monoclinic Ba2 O4 V1 (space group P2$_{1}$/c) by HSE06 => calculated largest eigenvalue gap in the neighborhood of the Fermi level 2.526 eV, calculated E$_{LUMO}$ − E$_{HOMO}$ 2.526 eV, largest on-site spin moment 0.752 μB
monoclinic C1 O5 Ti4 (space group C2/m) by LDA+U => D(E) averaged from about 0.2 eV below to about 0.2 eV above E$_{F}$ 0.364 states/eV per atom
Nb2MoSe2Te4 (space group P3m1), Cl substituting for Se (site 1 of 2), 1 in 8 by SevenNet-0 (machine-learned potential) (remark: doubtful: it includes the strain energy of another functional's geometry) => substitution energy 0.22 eV
Sb5Se8 (space group F-43m), (001) surface, 17.5 Å film by r2SCAN (remark: doubtful: the cells may differ in a second way, such as a distortion that only some of them made, so their differences needn't come from the stated change) => E$_{vac}$ − E$_{F}$ 4.70 eV